Calculated properties

Task: estimate the PBEsol result for Ga2Mo12NiPt (space group Fm-3, #202).
Answer: cell volume per atom 14.8 A^3/atom